Computed values

[PBEsol ΔSCF on r²SCAN+rVV10 geometries] adsorbate-free Rh(111), surface Rh atom (bonded to 9 Rh, and to F of the adsorbate; 0.1 Å above the adsorbate-free surface's top heavy atom; one of 4 alike) beside intact adsorbed MoF6, at a coverage of 1.01/nm² (remark: its lab check passed, but had no case like this): E_B(Rh 3d5/2) (E_F = 0, calibrated to one experimental line) = 306.92 eV, Rh 3d5/2 relative binding energy (substrate line set to zero) = -0.30 eV